{"compound": "rearranged form of amorphous HfO2 with F, then modified (O replaced by 2 F: 3.3 per nm²)", "system": "recoil ejection of HfF from the surface, centre-of-mass kick of 15.9 eV on HfF along the outward normal, anchored by 6 Hf-F bonds, Hf 1.82 Å under the highest atom, 1.19 nm² cell, 0 K, one trajectory, fragment defined as the kicked atoms plus attached ligands, excluding any that came off", "method": "r2SCAN molecular dynamics", "remark": "may be off, as the trajectory didn't conserve energy well; a learned potential made the glass", "sphere-integrated spin magnetization of the escaping fragment at 141.75 fs [μB]": 0.00, "sphere-integrated spin magnetization of the escaping fragment at 170.66 fs [μB]": 0.00, "sphere-integrated spin magnetization of the escaping fragment at 194.66 fs [μB]": 0.00, "sphere-integrated spin magnetization of the escaping fragment at 220.96 fs [μB]": 0.00, "sphere-integrated spin magnetization of the escaping fragment at 250.65 fs [μB]": 0.00}